With DD-RSH-CAM, we obtain for substitutional yttrium on the germanium site (Y<sub>Ge</sub>) in alpha-quartz germanium oxide (space group P3<sub>1</sub>21) (remark: this method missed its lab check on levels) a classical barrier to nonradiative capture (electron capture at charge 0) of 0.93 eV.